First-principles data

Rb2Cu2Cl3Br3 (Cm, No. 8) by DFT-PBEsol → heat of formation -1.1 eV atom⁻¹